DFT results

[r²SCAN] FeCo2B (011) in Pnma: workfunction = 4.45 eV
[HSE06+D3] thulium gallium garnet (Tm3Ga5O12) (remark: 4f levels left out): computed Eg = 5.49 eV
[r2SCAN+D4] Ge2Te3 (0001) in P-31m: γ_surf = 0.10 J m⁻²
[r²SCAN] Be8Cd8Sn16BiP31 in P1, (11-1) surface (remark: may be polar): γ_surf = 0.77 J m⁻²